First-principles data

1. CuGaRh2 (space group Fm-3m, cubic): DFT (r2SCAN) unscreened plasma energy of the conduction electrons 6.13 eV, first (lowest) plasmon energy 16.77 eV, plasmonic quality factor −ε1/ε2 at 633 nm 0.10, solar energy absorption of an opaque layer 38 %, visible light transmittance of a 10 nm film 25 %, average interband ε₂ between 800 and 2500 nm 25
2. Ag6Ca5Sc (space group Cmmm, orthorhombic): DFT (r2SCAN) unscreened plasma energy of the conduction electrons 4.87 eV, smallest principal value of unscreened ħω_p 4.35 eV, first (lowest) plasmon energy 10.42 eV, plasmonic quality factor −ε1/ε2 at 633 nm 0.86, solar energy absorption of an opaque layer 31 %, visible light transmittance of a 10 nm film 48 %
3. LaRuSi (space group P4/nmm): DFT (r2SCAN) unscreened plasma energy of the conduction electrons 3.49 eV, smallest principal value of unscreened ħω_p 3.27 eV, first (lowest) plasmon energy 8.35 eV, solar energy absorption of an opaque layer 52 %, visible light transmittance of a 10 nm film 27 %, hyperbolic window width 0.00 eV
4. AgTa3 (space group Cmmm, orthorhombic): DFT (r2SCAN) unscreened plasma energy of the conduction electrons 5.43 eV, smallest principal value of unscreened ħω_p 4.12 eV, first (lowest) plasmon energy 16.24 eV, plasmonic quality factor −ε1/ε2 at 633 nm 0.58, solar energy absorption of an opaque layer 35 %, visible light transmittance of a 10 nm film 25 %
5. AuGe4Ni2 (space group R-3m, rhombohedral): DFT (r2SCAN) unscreened plasma energy of the conduction electrons 5.77 eV, smallest principal value of unscreened ħω_p 4.15 eV, first (lowest) plasmon energy 17.18 eV, plasmonic quality factor −ε1/ε2 at 633 nm 0.13, solar energy absorption of an opaque layer 36 %, visible light transmittance of a 10 nm film 18 %
6. MgSr (space group Pm-3m, cubic): DFT (r2SCAN) unscreened plasma energy of the conduction electrons 4.71 eV, first (lowest) plasmon energy 8.16 eV, plasmonic quality factor −ε1/ε2 at 633 nm 0.32, solar energy absorption of an opaque layer 35 %, visible light transmittance of a 10 nm film 37 %, average interband ε₂ between 800 and 2500 nm 16
7. Pd5Bi4 (space group C2/m): DFT (r2SCAN) unscreened plasma energy of the conduction electrons 4.51 eV, smallest principal value of unscreened ħω_p 3.84 eV, first (lowest) plasmon energy 10.69 eV, plasmonic quality factor −ε1/ε2 at 633 nm 0.28, solar energy absorption of an opaque layer 34 %, visible light transmittance of a 10 nm film 19 %
8. AgPd5Sc3 (space group P63/mcm, hexagonal): DFT (r2SCAN) unscreened plasma energy of the conduction electrons 4.86 eV, smallest principal value of unscreened ħω_p 4.68 eV, first (lowest) plasmon energy 9.24 eV, solar energy absorption of an opaque layer 42 %, visible light transmittance of a 10 nm film 34 %, hyperbolic window width 0.00 eV
9. Ca2Pd4ZnSi3 (space group P-4m2): DFT (r2SCAN) unscreened plasma energy of the conduction electrons 5.04 eV, smallest principal value of unscreened ħω_p 4.21 eV, first (lowest) plasmon energy 13.67 eV, plasmonic quality factor −ε1/ε2 at 633 nm 0.95, solar energy absorption of an opaque layer 31 %, visible light transmittance of a 10 nm film 41 %
10. CoGa2Mn (space group I4/mmm, tetragonal): DFT (r2SCAN) unscreened plasma energy of the conduction electrons 3.13 eV, smallest principal value of unscreened ħω_p 2.18 eV, first (lowest) plasmon energy 16.00 eV, solar energy absorption of an opaque layer 43 %, visible light transmittance of a 10 nm film 18 %, hyperbolic window width 0.02 eV
11. Cr2GaNi9 (space group P4/mmm, tetragonal): DFT (r2SCAN) unscreened plasma energy of the conduction electrons 3.01 eV, smallest principal value of unscreened ħω_p 2.41 eV, first (lowest) plasmon energy 12.62 eV, plasmonic quality factor −ε1/ε2 at 633 nm 0.41, solar energy absorption of an opaque layer 32 %, visible light transmittance of a 10 nm film 14 %
12. RhSc2Si2 (space group P4/mbm, tetragonal): DFT (r2SCAN) unscreened plasma energy of the conduction electrons 3.24 eV, smallest principal value of unscreened ħω_p 2.86 eV, first (lowest) plasmon energy 17.84 eV, solar energy absorption of an opaque layer 51 %, visible light transmittance of a 10 nm film 23 %, hyperbolic window width 0.00 eV